Calculated properties

The C_Si-Hf_Si associate in β-N4Si3 (most favourable atomic arrangement for each defect charge) was studied in DD-r²SCAN (remark: the supercell may bias an open shell's anisotropy; not checked against measurements), where its dE_f/dε_∥ ((001) biaxial strain, tension positive, charge state +1, EF = E_VBM) equals -267 meV/%, its lowest slope of formation energy vs. tensile strain among defect orientations, uniaxial stress along [100], charge +1, Fermi level at the valence band maximum equals -220 meV/% and its formation energy change per unit tensile strain under [100] uniaxial stress, highest value over orientations, q = +1, EF at the valence band maximum equals 90 meV/%.